r²SCAN gives a P dopant on a Sb site (P(Sb)) (site 2 of 3) in As5Ga2In6Sb3 (Cm) (on 1 of 6 sublattice sites) a length of lattice vector a of 28.45 angstrom, a lattice constant b of 4.330 angstrom, a unit-cell edge length c of 7.517 angstrom, an average nearest-neighbor distance at the 4-coordinate dopant site of 2.512 angstrom and a relative variation of the volume per atom of -2.035 %. r²SCAN gives LaPd2Sb2Zr (P-3m1) a volume per atom of 22.7 Å³/atom. r²SCAN gives the C4Hf5N (0 1 0) surface (Immm) (9.2 Å thick layer) an E_surf of 1.85 J/m². r²SCAN predicts that Cu3O4Zn (Pm-3m) has an electronic density of states near the Fermi level (within about 0.4 eV) of 0.537 states/eV per atom. GGA-PBEsol gives an In dopant on an Al site (In(Al)) in AlCoPu (P-62m) (11.1% In substitution) (remark: doubtful) an electronic density of states near the Fermi level (within about 0.4 eV) of 2.141 states/eV per atom, a spin polarization around the Fermi energy of 66.43 %, a total magnetic moment per cell of 40.06 μB and a largest single-site spin moment (m_max) of 4.540 μB. r²SCAN predicts that CsGaHg2Te4 (I222) has an E_f of -0.54 eV atom⁻¹. GGA-PBEsol predicts that the (110) surface of Gd2AgZn (P4/mmm) (10.1 Å film) has a magnetic moment of 3.65 μB/atom. PET-OMat-S (machine-learned potential) gives the ordered Cs0.2Rb0.8I (1 0 0) surface (Immm) (7.8 Å thick layer) an E_surf of 0.15 J/m². r²SCAN predicts that O8SrTeV2 (C2/m) has a median ħω of optical transitions of 5.888 eV. PET-MAD-S 1.6 (machine-learned potential) gives Ag6Ba3Ga8Pd2Sr (Fmm2) a G_Hill of 20.76 GPa, a Young's modulus (Voigt–Reuss–Hill average) of 55.61 GPa, an ω_max(Γ) of the simulation cell of 190.8 cm^-1, an alloy formation enthalpy from the P-4m2 parent compounds Ba2PdAg3Ga4 and Sr2PdAg3Ga4 of 0.896 meV atom⁻¹, a Voigt-Reuss-Hill Poisson ratio ν_VRH of 0.339 and a polycrystalline longitudinal sound velocity of 3.474 km/s. HSE gives the (110) surface of Cs2KRhF6 (Fm-3m) (6.4 Å film) an E_surf of 0.33 J/m². HSE gives the CHf4N (1 0 0) surface (I41md) (7.5 Å thick layer) a theoretical band gap of 0.00 eV. HSE gives a film with its surfaces parallel to the (110) planes of NbRu3Ti2 (~9 Å slab cut parallel to the {110} planes of the cubic parent structure) a work function φ of 4.63 eV. HSE gives a Ni dopant on a Pt site (Ni(Pt)) (3-fold site) in GePd4Pt2Si2 (P1) (on 1 of 6 sublattice sites) an electronic density of states near the Fermi level (within about 0.4 eV) of 0.166 states/eV per atom. GGA-PBEsol gives a neutral Li vacancy in LiLa2SbO6 (P21/c) (40-atom cell) a theoretical largest gap near E_F of 4.163 eV and a theoretical highest occupied to lowest unoccupied eigenvalue gap of 0.000 eV. PET-OMat-S (machine-learned potential) predicts that a neutral Mg vacancy (V(Mg)) in Mg3Zr4 (P63/m) (28-atom supercell, Zr-rich conditions) has a ΔE_f of 1.63 eV. r²SCAN predicts that a Sn dopant on a Hf site (Sn(Hf)) (site 1 of 2) in HfN3TiZr (P-6m2) (on 1 of 8 sublattice sites) has a length of lattice vector a of 3.095 angstrom, a unit-cell edge length c of 16.14 angstrom, an average nearest-neighbor distance at the 6-coordinate dopant site of 2.313 angstrom and a relative variation of the volume per atom of 0.690 %. GGA-PBEsol gives the (010) surface of LuHOSe (P21/m) (3.9 Å film) an electron affinity χ of 2.16 eV. HSE12 gives Ti substituting for Hf in HfRuNiZn (Pmmm) (25% Ti) an electronic density of states near the Fermi level (within about 0.4 eV) of 0.157 states/eV per atom. r²SCAN gives a neutral Sn vacancy (site 3 of 3) in AuCu6Sn5 (P-6m2) (36-atom cell) an average outward breathing displacement of the defect's nearest neighbours of -0.373 angstrom and a largest displacement magnitude among host-lattice atoms of 0.801 angstrom. HSE12s+SOC gives a film with its surfaces parallel to the (0001) planes of InSn3 (~11 Å thick, outermost In replaced by Pb) (remark: doubtful: this k-mesh is coarse for a metal) a work function φ of 4.05 eV. optB88-vdW gives the (110) surface of VIr8 (I4/mmm) (11.4 Å film) an electronic density of states near the Fermi level (within about 0.2 eV) of 1.129 states/eV per atom. HISS gives the CaP4 (0 1 0) surface (P21/c) (5.2 Å thick layer) an electron affinity χ of 4.44 eV. GGA-PBEsol gives the (100) surface of Y2Ge5 (Pmmn) (9.7 Å film) a work function φ of 3.93 eV.